formula, case, functional, remark, ¹⁷O quadrupolar coupling constant C_Q [MHz]
amorphous InGaZnO4, "O atom (bonded to 1 In and 2 Ga; 3.33 Å from the defect) at interstitial H (charge -1; as a hydroxyl; nearest metals Zn at 2.4 Å, Ga at 2.4 Å, Zn at 2.7 Å, In at 3.1 Å and In at 3.3 Å)", HSE06 on r²SCAN geometries, "such values missed their lab check; a learned potential made the glass; metals trap two of the electrons, and in HSE06 such forms are almost never as stable as charge +1; includes a lasting rearrangement of the glass", 5.07